First-principles data

r2SCAN-D4//ωB97X-D3(BJ) run on the gas-phase ion-pair formation e⁻ + TiFCl3 → TiFCl2⁺ + Cl⁻ + e⁻ (remark: not checked against measurements) finished: thermodynamic threshold (T = 0 K) = 9.44 eV
CCSD(T)//ωB97X-D3(BJ) run on the gas-phase dissociative ionization e⁻ + SiFBr3 → SiFBr2 + Br⁺ + 2 e⁻ (remark: not checked against measurements) finished: thermodynamic threshold (T = 0 K) = 15.60 eV
PBE0-D3(BJ)//ωB97X-D3(BJ) run on H atom elimination from BH2 upon gas-phase electron capture to leave the BH⁻ anion (remark: not checked against measurements) finished: thermodynamic threshold (T = 0 K) = 3.34 eV
ωB97M-V//ωB97X-D3(BJ) run on the gas-phase dissociative ionization e⁻ + SnH3(NEt2) → SnH2(NEt2) + H⁺ + 2 e⁻ (remark: not checked against measurements) finished: thermodynamic threshold (T = 0 K) = 16.48 eV
B2GP-PLYP-D3(BJ)//ωB97X-D3(BJ) run on CoHCl⁺ (rearranged) + H + 2e⁻ channel in the electron ionization of gas-phase CoH2Cl (remark: not checked against measurements; a ground state's spin is unsure; a species has a lower, rearranged form) finished: thermodynamic threshold (T = 0 K) = 9.18 eV
B2GP-PLYP-D3(BJ)//ωB97X-D3(BJ) run on the gas-phase dissociative ionization e⁻ + GaMe2I → GaMe2 + I⁺ + 2 e⁻ (remark: not checked against measurements) finished: thermodynamic threshold (T = 0 K) = 13.74 eV
ωB97M-V//ωB97X-D3(BJ) run on I⁻ + ScCl2⁺ ion-pair channel of gas-phase ScCl2I under electron impact (remark: not checked against measurements) finished: thermodynamic threshold (T = 0 K) = 7.76 eV
r2SCAN-D4//ωB97X-D3(BJ) run on gas-phase dissociative ionization e⁻ + SiH(OMe) → SiH + OCH3⁺ (rearranged) + 2 e⁻ (remark: not checked against measurements) finished: thermodynamic threshold (T = 0 K) = 11.84 eV
CCSD(T)//ωB97X-D3(BJ) run on gas-phase dissociative attachment (e + Y(OH)3 → OH + Y(OH)2⁻) (remark: not checked against measurements) finished: thermodynamic threshold (T = 0 K) = 4.43 eV
CCSD(T)//ωB97X-D3(BJ) run on gas-phase electron-impact dissociative ionization BiCl + e⁻ → Cl⁺ + Bi + 2e⁻ (remark: not checked against measurements) finished: thermodynamic threshold (T = 0 K) = 15.83 eV
r2SCAN-D4//ωB97X-D3(BJ) run on O⁻ production by DEA to gas-phase SOI2 with SI2 as the neutral fragment (remark: not checked against measurements) finished: thermodynamic threshold (T = 0 K) = 2.74 eV
ωB97M-V//ωB97X-D3(BJ) run on gas-phase dissociative ionization e⁻ + SiCl(OEt) → Si(OEt) + Cl⁺ + 2 e⁻ (remark: not checked against measurements) finished: thermodynamic threshold (T = 0 K) = 17.74 eV
B2GP-PLYP-D3(BJ)//ωB97X-D3(BJ) run on the gas-phase dissociative electron attachment e⁻ + Ru(CO) → Ru⁻ + CO (remark: not checked against measurements; an atom's spin-orbit lowering may be too small) finished: thermodynamic threshold (T = 0 K) = 1.31 eV
B2GP-PLYP-D3(BJ)//ωB97X-D3(BJ) run on the gas-phase dissociative ionization e⁻ + Ru(OH)2 → Ru(OH) + OH⁺ + 2 e⁻ (remark: not checked against measurements) finished: thermodynamic threshold (T = 0 K) = 16.93 eV
r2SCAN-D4//ωB97X-D3(BJ) run on the gas-phase dissociative electron attachment e⁻ + Te(SH)2 → Te(SH) + SH⁻ (remark: not checked against measurements) finished: thermodynamic threshold (T = 0 K) = -0.07 eV
ωB97M-V//ωB97X-D3(BJ) run on dissociative ionization of gas-phase CH2ClBr by electron impact to give CH2Br⁺ + Cl + 2e⁻ finished: thermodynamic threshold (T = 0 K) = 11.96 eV
CCSD(T)//ωB97X-D3(BJ) run on H atom elimination from CHFI2 upon gas-phase electron capture to leave the CFI2⁻ anion (remark: not checked against measurements) finished: thermodynamic threshold (T = 0 K) = 1.49 eV
ωB97M-V//ωB97X-D3(BJ) run on gas-phase dissociative electron attachment e⁻ + MnCp(OH) → MnCp + OH⁻ (remark: not checked against measurements) finished: thermodynamic threshold (T = 0 K) = 2.55 eV
PBE0-D3(BJ)//ωB97X-D3(BJ) run on reaction CuCl(PH3)(g) + e⁻ → CuCl(g) + PH3⁺(g) + 2e⁻ (remark: not checked against measurements) finished: thermodynamic threshold (T = 0 K) = 11.49 eV
B2GP-PLYP-D3(BJ)//ωB97X-D3(BJ) run on gas-phase dissociative ionization e⁻ + HfCl4(thf) → HfCl3(thf) + Cl⁺ + 2 e⁻, thf: tetrahydrofuran (remark: not checked against measurements) finished: thermodynamic threshold (T = 0 K) = 18.12 eV
ωB97M-V//ωB97X-D3(BJ) run on the gas-phase ion-pair formation e⁻ + SiMe(OH)2 → SiMe(OH)⁺ + OH⁻ + e⁻ (remark: not checked against measurements) finished: thermodynamic threshold (T = 0 K) = 10.23 eV
CCSD(T)//ωB97X-D3(BJ) run on gas-phase reaction e + Pd(O2CH) → Pd⁺ + O2CH + 2e (remark: not checked against measurements) finished: thermodynamic threshold (T = 0 K) = 11.40 eV
PBE0-D3(BJ)//ωB97X-D3(BJ) run on dissociative ionization of gas-phase GeBr2I by electron impact to give GeBr2⁺ + I + 2e⁻ (remark: not checked against measurements) finished: thermodynamic threshold (T = 0 K) = 10.58 eV
CCSD(T)//ωB97X-D3(BJ) run on gas-phase reaction e + RuH(CO) → Ru(CO) + H⁺ + 2e (remark: not checked against measurements) finished: thermodynamic threshold (T = 0 K) = 16.48 eV